Compound; Symmetry; Case; Method; Remark; Isotropic ⁶⁹Ga hyperfine coupling a [MHz]; Axial ⁶⁹Ga hyperfine coupling b (A∥ = a + 2b) [MHz]
zinc-blende GaAs; F-43m; nearest-neighbor C_As–Ga_As pair, charge 0, spin 1/2, about Cs symmetry, nucleus: Ga with 4 As at 2.45 to 2.48 Å, 6.04 Å from the atom with the most spin, mean of 2 alike; PBEsol on HSE06 geometries; "probably depends on the cell's size; the isotropic part lacks core polarization"; 17.0; 4.02
alpha-GaN; -; nearest-neighbor Li_Ga–S_N pair, charge +1, spin 1, about Cs symmetry, nucleus: Ga with 4 N at 1.93 to 1.94 Å, 1.94 Å from the atom with the most spin, mean of 4 alike; r2SCAN on HSE06 geometries; "the isotropic part lacks core polarization; in a test radical the isotropic part was over 25% off the all-electron value"; -51.5; 0.86
monoclinic Ga2O3; -; nearest-neighbor In_Ga–Zn_Ga pair, charge 0, spin 1/2, on the Ga site with 4 O at a mean 1.84 Å and the Ga site with 6 O at a mean 2.00 Å, about Cs symmetry, nucleus: Ga with 6 O at 1.88 to 2.10 Å, 4.35 Å from the atom with the most spin, mean of 2 alike; r2SCAN on HSE06 geometries; "the isotropic part lacks core polarization; in a test radical the isotropic part was over 25% off the all-electron value"; -7.22; 0.69